Formula  Symmetry  Case  Theory  Phonon thermal conductivity [W/mK]  κL (isotopically pure) [W/mK]  Lattice thermal conductivity of a polycrystal with 100 nm grains [W/mK]  Lattice heat diffusivity [mm²/s]  Heat capacity at constant volume (Cv) [MJ/(m³ K)]  Anharmonic phonon line width in % of frequency (heat-capacity-weighted average)
orthorhombic Y3CrS6  Pnnm  at T = 300 K  r2SCAN meta-GGA  3.0  3.0  2.3  1.6  1.88  1.3